Simulation summary

| Formula | Space group | Case | Theory | Remark | Result |
|---|---|---|---|---|---|
| SnSb2S2Te2 | - | freestanding sheet, +1% equibiaxial in-plane strain | PBE | doubtful | conduction-band effective mass 0.30 m_0 |
| CdZn5S6 | P3m1, no. 156 | +1.5% (0001) biaxial strain | PBEsol | - | average volume per atom 20 Å³/atom |